DFT results

hafnium vanadium titanium silicide (HfVTi2Si8) (Cm) / DFT (PBEsol) / average nearest-neighbor distance around Hf (CN = 10) 2.711 Å / average nearest-neighbor distance around V (CN = 10) 2.612 Å
TiHfSi2Ge2 (P2) / r2SCAN meta-GGA / average nearest-neighbor distance around Hf (CN = 10) 2.794 Å